crystal, symmetry, system, measured, functional, remark, result
Hf2ReS3Se3, Cm, -0.5% biaxial strain in the (001) plane, -, r2SCAN+D3(BJ), -, "density of electronic states g(E) within roughly 0.2 eV on either side of the Fermi level 0.172 states/eV per atom; E_strained − E_unstrained 0.372 meV per atom; average in-plane normal stress (+ tensile, − compressive) -0.537 GPa"
SnMoS4, I41md, -, -, DFT-HSE06, doubtful: it includes the strain energy of another functional's geometry, heat of formation -0.3 eV atom⁻¹
LiSe, "P63/mmc, hexagonal", -, -, DFT-PBEsol, -, K0 35 GPa
Fe2IrB3, "R32, rhombohedral", -, -, DFT-HSE06, -, density of electronic states g(E) within roughly 0.2 eV on either side of the Fermi level 0.318 states/eV per atom; Voigt–Reuss–Hill shear modulus 158.0 GPa; E_Hill 408.8 GPa; c11 458.3 GPa; c12 281.3 GPa; c13 193.3 GPa
YTi2N3, "I4/mmm, tetragonal", -1% biaxial strain in the (001) plane, -, DFT-r2SCAN, -, atomic volume 11 Å³ per atom
ZrSn2S6, "P-31m, trigonal", -, -, HSEsol, -, computed lowest direct bandgap 1.563 eV
AgTaO3, Pm-3m, on the lattice of KTaO3, -, B3LYP, -, VRH Poisson's ratio 0.287; longitudinal wave velocity of the polycrystalline aggregate 6.141 km s⁻¹; polycrystalline transverse sound velocity 3.357 km s⁻¹; θD from the mean sound velocity 474.5 K
In4AlN3As2, "Cm, monoclinic", +2% uniaxial strain along [010], -, DFT-PBEsol, -, "density of electronic states g(E) within roughly 0.2 eV on either side of the Fermi level 0.072 states/eV per atom; E_strained − E_unstrained 1.989 meV per atom; σ (uniaxial, tension positive) 1.817 GPa"
InGa4Al2Sb7, R3m, -1.5% biaxial strain in the (0001) plane, -, DFT-r2SCAN, -, perpendicular strain ε⊥ along the (0001) normal 0.757 %
Zr3Pt4P4, I-42m, -, -, DFT-PBEsol, -, K0 133 GPa
CoPtIr2Ge2Si6, "Pm, monoclinic", -, -, DFT-PBEsol, -, atomic volume 15 Å³ per atom
Pd6AuCu2Sn3, "Pmmm, orthorhombic", -1.5% biaxial strain in the (010) plane, -, SevenNet-0 (machine-learned potential), -, minimum optical phonon frequency ω_min at the Γ point (imaginary modes negative) 24.67 1/cm
BaAgPO4, "P-42c, tetragonal", -, -, DFT-HSE06, -, threshold energy for strong absorption (10 per micrometer) 7.015 eV; R(589 nm) 5.502 %; index of refraction at 589 nm 1.613; absorption index k at 589 nm 0.000; index of refraction at 193 nm 1.768; absorption index k at 193 nm 0.104
ScMn2Ga4, I4/mmm, -, -, DFT-PBEsol, -, net magnetic moment μ 0.5 Bohr magnetons per atom
CdPtSn, "F-43m, cubic", -, -, rVV10, -, minimum optical phonon frequency ω_min at the Γ point (imaginary modes negative) 121.9 1/cm
ordered BaSrSi0.5Ge0.5, "P-4m2, tetragonal", -, -, DFT-PBEsol, -, K0 25 GPa
Ba4SbI5, "Immm, orthorhombic", -, -, DFT-HSE06, -, computed lowest direct bandgap 2.032 eV
CeCu2Si2, "I4/mmm, tetragonal", -, -, PBEsol+SOC, -, density of electronic states g(E) within roughly 0.2 eV on either side of the Fermi level 1.601 states/eV per atom
hexagonal boron nitride, -, "+1.5% uniaxial strain along [1-100], other dimensions held", -, non-SCC DFTB+LJ (tight binding), -, electron band mass 0.58 m_e
ordered In0.4Al0.6As0.6Sb0.4, "Imm2, orthorhombic", -, -, DFT-PBEsol, -, heat of formation -0.2 eV atom⁻¹
VW3S4Te4, P3m1, -, -, rMS-RPBEl, doubtful, largest local magnetic moment (spin contribution) 0.995 Bohr magnetons
In2Te3 (indium(III) telluride), "Fdd2, orthorhombic", -, "In2Te3 (β, F-43m): formation enthalpy = -199 kJ/mol", PET-OMat-S (machine-learned potential), doubtful: it relaxed to a cell whose proportions differ from the given one's by over 8%, heat of formation -0.2 eV atom⁻¹
Li2TeI6, R-3, -, -, HSE06+D3, -, computed lowest direct bandgap 2.729 eV; reciprocal of the direction-averaged inverse hole effective mass 1.419 m_e; Voigt–Reuss–Hill shear modulus 5.81 GPa; E_Hill 14.47 GPa; c11 30.07 GPa; c12 7.61 GPa
GeSbTe3, P21/m, +0.75% shear strain between [010] and [100], -, DFT-r2SCAN, -, computed band-gap energy 0.0 eV
BaSb2O6 (barium antimonate), "P-31m, trigonal", on the lattice of PbSb2O6, -, PBE0@PBE, -, computed band-gap energy 5.5 eV
ordered LiAl0.5Ga0.5Te2, "Pc, monoclinic", -, -, DFT-HSE06, -, atomic volume 30 Å³ per atom
SrCaMg2Ag4, Pmm2, -, -, AM05, -, density of electronic states g(E) within roughly 0.2 eV on either side of the Fermi level 0.466 states/eV per atom
TaMnPt6, "P4/mmm, tetragonal", -, -, rVV10, -, heat of formation -0.5 eV atom⁻¹
Y2ZrCu6, "P6/mmm, hexagonal", -, -, DFT-r2SCAN, -, a 7.261 angstrom; unit cell dimension c 3.380 angstrom; mass per unit volume 6.997 g/cm3; mean nearest-neighbour distance 2.579 angstrom
ordered Cd0.125Mg0.875S0.75Se0.25, "P3m1, trigonal", +1% biaxial strain in the (0001) plane, -, MS0, -, electron band mass 0.33 m_e
Ag3PSe4, "Pmn21, orthorhombic", -0.8% biaxial strain in the (100) plane, -, DFT-r2SCAN, -, "reciprocal of the direction-averaged inverse hole effective mass 0.959 m_e; E_strained − E_unstrained 0.746 meV per atom; average in-plane normal stress (+ tensile, − compressive) -0.585 GPa"
La2CrAlO6, P4/mmm, -, -, MACE-MPA-0 (machine-learned potential), not the ground state, atomic volume 12 Å³ per atom